With r²SCAN on HSE06 geometries, we obtain for the point defect Fe_i in Si-I (charge +1, spin 3/2, about C3v symmetry, nucleus: Si with 4 Si at 2.36 to 2.42 Å and 1 Fe at 2.70 Å, 2.7 Å from the atom with the most spin, mean of 3 alike) a Voronoi atomic spin population ρ of 0.018 electrons. With PBEsol on HSE06 geometries, we obtain for C_N–C_Si in beta-Si3N4 (charge 0, spin 1/2, on the N site with 3 Si at a mean 1.73 Å, about Cs symmetry, nucleus: Si with 3 N at 1.73 to 1.75 Å and 1 C at 1.86 Å, 1.86 Å from the atom with the most spin) a Voronoi atomic spin population ρ of 0.019 electrons. Calculations on C_O–Si_Hf in monoclinic HfO2 (charge +1, spin 1/2, on the O site with 4 Hf at a mean 2.20 Å, about C1 symmetry, nucleus: Hf with 7 O at 2.02 to 2.30 Å, 3.19 Å from the atom with the most spin) with DD-PBE0 on HSE06 geometries (remark: this charge is never the stable one) yield a Voronoi atomic spin population ρ of 0.006 electrons. With PBEsol on HSE06 geometries, we obtain for a vacancy of O next to a vacancy of O in α-quartz SiO2 (P3221) (charge -1, spin 1/2, about C2 symmetry, nucleus: Si with 3 O at 1.66 to 1.68 Å and 1 Si at 2.53 Å, 2.53 Å from the atom with the most spin, mean of 2 alike) a Voronoi atomic spin population ρ of 0.193 electrons.